adsorbate-free Al (111) facet, surface Al atom (bonded to 3 Al, and to 2 O of the adsorbate; 0.9 Å above the adsorbate-free surface's top heavy atom) beside the adsorbed product of the step MoO2Cl2 → MoOCl2* + O*, coverage 0.91 per nm²
functional: r2SCAN+rVV10
remark: the product may have lower forms
shortest Al–Al bond length: 2.79 Å
maximum bond distance r_max(Al–Al): 3.01 Å
minimum Al–O bond distance to the adsorbed species: 1.79 Å
d_max(Al–O) to the adsorbate: 1.82 Å